crystal & system & functional & remark & result \\
\hline
low-cristobalite SiO$_2$ (101) facet terminated by single silanols at 4.9/nm² & Hf atom (in C7H12HfNO; bonded to O, N and 5 C, and to O of the surface) of the adsorbed product of the step O-Hf(C5H5)(NMe2)2* + H2O → O-Hf(C5H5)(NMe2)(OH)* + HNMe2 (earlier: HfCp(NMe2)3 binds at O-H and loses NMe2 as HNMe2), adsorbed at a surface density of 0.61 × 10¹⁴ per cm² & HSE06 ΔSCF on r2SCAN+rVV10 geometries & not checked against measurements; the product may have lower forms; less sure for a transition metal in a compound & binding-energy shift of the Hf 4f7/2 photoemission line relative to the Hf site bonded to 3 N and 5 C in the gas-phase HfCp(NMe2)3 precursor 1.32 eV \\
hydroxylated monoclinic HfO2(-111), with 2.3 terminal OH and 2.3 bridging OH per nm² & surface Hf atom (bonded to 5 O, and to O of the adsorbate; 1.5 Å below the adsorbate-free surface's top heavy atom) beside intact adsorbed MeCHO, coverage 0.76 per nm² & PBEsol ΔSCF on r2SCAN+rVV10 geometries & its lab check passed, but had no case like this; a bond of the surface opens; less sure for a transition metal in a compound & Hf 4f7/2 binding energy shift relative to the substrate peak -0.11 eV \\